BC2LuMg (Cm) / DFT (r2SCAN) / magnetic moment per atom 0.00 Bohr magnetons per atom
BaAlBO4 (F-43m) / hybrid DFT (HSE06) / ΔEf -2.94 eV atom⁻¹
AlCsS2 (P-43m) / a fit to the RPA's screening (on r2SCAN's bands) / range-separation parameter μ 1.12 Å⁻¹
Br6LuRb3 (P2_1/c) / hybrid DFT (HSE06) / calculated smallest direct band-gap energy Eg,dir 5.83 eV